Calculated properties

palladium monosilicide (No. 198), Sn_{Si}, 1 out of 16 by PET-OMAD-S (machine-learned potential) => substitutional energy 0.41 eV
(010)-oriented ditantalum pentoxide surface (No. 65), slab thickness = 19.5 Å by revPBE => electron affinity χ 4.41 eV; vs expt.: Ta2O5 (phase not stated): electron affinity 3.3 eV
CoFe, (110) film, about 10 Å thick by r²SCAN => density of states N(E) averaged over approximately E_F ± 0.2 eV 0.410 states/eV per atom, spin polarization near the Fermi level -33.99 %, highest spin moment of any atom 3.100 μ_B
(110)-oriented B1 magnesium monoxide surface, slab thickness = 10.5 Å by GGA-PBE => average nearest-neighbor distance 2.065 Å, slab thickness between the outermost nuclei 8.922 Å, shortest nearest-neighbor distance 2.018 Å
GST-124, neutral V_{Te} (next to 3 Ge and 3 Sb) in a sheet, 28-atom simulation cell by WC (remark: doubtful) => electron affinity χ 4.04 eV
plumbous bromide (No. 62) by rev-vdW-DF2 => average electron effective mass 0.41 m_0
Ti2NbVSi8 (titanium niobium vanadium silicide) (No. 21) by LDA (remark: doubtful: it includes the strain energy of another functional's geometry) => formation energy -0.61 eV per atom
(100)-oriented ε-Cu3Sn surface (No. 59), slab thickness = 6.4 Å by WC => density of states N(E) averaged over approximately E_F ± 0.2 eV 0.380 states/eV per atom
Ga4PAsSb2 (Cm), (010) surface, 8.3 Å film by HSE06@PBE => valence band maximum below the vacuum level 5.12 eV
ZrSi2 (Fddd), neutral N interstitial, 36-atom cell, Si-rich by PET-OMat-S (machine-learned potential) => formation enthalpy 0.32 eV
(010)-oriented SnSiO4 surface (No. 65), slab thickness = 6.5 Å by PBE0@PBE => calculated electronic band gap 3.91 eV
Ge3Si (No. 8), Bi_{Ge} (site 9 of 9), 1 out of 27 by GGA-PBEsol (remark: doubtful) => substitutional energy 1.10 eV